Simulation summary

- Al3 La1 Pd2 in P6/mmm: MACE-MPA-0 (machine-learned potential) elastic stiffness coefficient c44 54.52 GPa, polycrystalline Poisson's ratio ν (Hill average) 0.281, polycrystalline P-wave velocity 4.950 km s⁻¹, polycrystalline shear wave velocity 2.731 km s⁻¹, Debye temperature derived from elastic moduli 339.3 K
- Ge1 S1 Se1 in P3m1: LDA elastic stiffness coefficient c44 11.78 GPa
- Al2 Ga1 N3 in P3m1: SevenNet-0 (machine-learned potential) elastic stiffness coefficient c44 83.05 GPa, polycrystalline Poisson's ratio ν (Hill average) 0.287, estimated Vickers hardness (empirical correlation) 14.62 GPa, polycrystalline P-wave velocity 8.810 km s⁻¹, polycrystalline shear wave velocity 4.818 km s⁻¹, Debye temperature derived from elastic moduli 719.3 K
- 4H-Ge: vdW-DF-cx elastic stiffness coefficient c44 32.76 GPa
- Bi3 Sb5 in R3m: SevenNet-l3i5 (machine-learned potential) elastic stiffness coefficient c44 16.09 GPa
- Fe2 Pd5 Pt1 in P4/mmm: PET-OMat-S (machine-learned potential) elastic stiffness coefficient c44 96.69 GPa, polycrystalline Poisson's ratio ν (Hill average) 0.307, polycrystalline P-wave velocity 4.549 km s⁻¹, polycrystalline shear wave velocity 2.402 km s⁻¹, Debye temperature derived from elastic moduli 326.2 K
- Ag2 B1 C2 in I4/mmm: SevenNet-l3i5 (machine-learned potential) elastic stiffness coefficient c44 2.77 GPa, polycrystalline Poisson's ratio ν (Hill average) 0.443
- Ba1 Te3 Ti1 in P6_3/mmc: SevenNet-l3i5 (machine-learned potential) elastic stiffness coefficient c44 4.86 GPa, polycrystalline Poisson's ratio ν (Hill average) 0.404, polycrystalline P-wave velocity 2.849 km s⁻¹, polycrystalline shear wave velocity 1.142 km s⁻¹, Debye temperature derived from elastic moduli 122.1 K
- Co3 Ni1 Pt1 in P3m1: SevenNet-0 (machine-learned potential) elastic stiffness coefficient c44 42.56 GPa, polycrystalline Poisson's ratio ν (Hill average) 0.423, polycrystalline P-wave velocity 4.463 km s⁻¹, polycrystalline shear wave velocity 1.631 km s⁻¹, Debye temperature derived from elastic moduli 234.6 K
- Hf2 N2 S1 in P-3m1: SevenNet-0 (machine-learned potential) elastic stiffness coefficient c44 45.19 GPa, polycrystalline Poisson's ratio ν (Hill average) 0.361, polycrystalline P-wave velocity 4.831 km s⁻¹, polycrystalline shear wave velocity 2.252 km s⁻¹, Debye temperature derived from elastic moduli 310.7 K
- Janus SnSSe in P3m1: SevenNet-l3i5+D3(BJ) (machine-learned potential) elastic stiffness coefficient c44 9.02 GPa
- CaHgFe4O8 in R3m: PET-OMat-S (machine-learned potential) elastic stiffness coefficient c44 44.50 GPa, polycrystalline Poisson's ratio ν (Hill average) 0.320, polycrystalline P-wave velocity 5.827 km s⁻¹, polycrystalline shear wave velocity 2.996 km s⁻¹, Debye temperature derived from elastic moduli 430.0 K
- Ru1 Si1 V1 in F-43m: PBEsol elastic stiffness coefficient c44 46.78 GPa, Drude plasma energy ħω_p averaged over directions 4.330 eV, direction-averaged resistivity scaling figure of merit (ρ0λ) 7.439 10⁻¹⁶ Ω m², polycrystalline Poisson's ratio ν (Hill average) 0.409, polycrystalline P-wave velocity 6.162 km s⁻¹, polycrystalline shear wave velocity 2.418 km s⁻¹
- C2 Si1 Ti1 in R3m: PET-OMat-S (machine-learned potential) elastic stiffness coefficient c44 30.11 GPa, polycrystalline Poisson's ratio ν (Hill average) 0.329, polycrystalline P-wave velocity 8.659 km s⁻¹, polycrystalline shear wave velocity 4.376 km s⁻¹, Debye temperature derived from elastic moduli 639.2 K
- Ge1 Mg1 N2 in R-3m: PET-MAD-S 1.6 (machine-learned potential) elastic stiffness coefficient c44 142.3 GPa, polycrystalline Poisson's ratio ν (Hill average) 0.202, polycrystalline P-wave velocity 8.653 km s⁻¹, polycrystalline shear wave velocity 5.289 km s⁻¹, Debye temperature derived from elastic moduli 825.4 K
- Cl8 Na2 Zr3 in R3m: PET-MAD-S 1.6 (machine-learned potential) elastic stiffness coefficient c44 7.48 GPa, polycrystalline Poisson's ratio ν (Hill average) 0.317, polycrystalline P-wave velocity 4.007 km s⁻¹, polycrystalline shear wave velocity 2.073 km s⁻¹, Debye temperature derived from elastic moduli 239.9 K